Simulation summary

Formula & Space group & Case & Method & Remark & Result \\
\hline
monoclinic HfO2 & P21/c & C on O's site next to N on O's site & DFT-HSE06 & the host may rearrange around C_O–N_O(+5); the host may rearrange around C_O(+6); C_O(+6) may not be converged; a level of C_O–N_O may be missing & E$_{bind}$ ($\mathrm{C_{O}}^{6+}$ + $\mathrm{N_{O}}^{1-}$ -> ($\mathrm{C_{O}}$–$\mathrm{N_{O}}$)$^{5+}$, isolated defects minus complex) 3.21 eV \\
orthorhombic KClO$_3$ & Pnma, no. 62 & (100) surface, terminated by O over Cl & DFT-r2SCAN & - & specific surface energy 0.12 J m-2 \\